[r2SCAN+rVV10] α-cristobalite SiO2(101) with 4.9 single silanols per nm², band of the bend of CH bonded to two C and Ir (the 4th highest in wavenumber of 8 such; one mode per cell) at the reacting site after the step O-H* + Ir(EtCp)(cod) → O-Ir(cod)* + EtCpH (cod = 1,5-cyclooctadiene), 1.6 nm² cell (remark: such values missed their lab check in r2SCAN+rVV10; the product may have lower forms): harmonic wavenumber = 1029 cm-1